Computed values

formula & system & theory & remark & spin-up minus spin-down s-electron count in the atomic PAW sphere [electrons] & on-site p spin magnetisation within the PAW radius [electrons] \\
\hline
non-crystalline InGaZnO₄ & O atom (neighbours Ga at 1.84 Å (which has 3 O), In at 2.14 Å (6 O), In at 2.28 Å (6 O); 2.87 Å from the defect) at an O vacancy (charge +1; the missing O was bonded to 2 Ga and 1 Zn; nearest metals Ga at 1.8 Å, Ga at 1.8 Å, Zn at 2.4 Å, Ga at 3.9 Å and In at 3.9 Å) & HSE06 on r2SCAN geometries & a learned potential made the glass; this form is never the stable one in HSE06 & 0.004 & 0.073 \\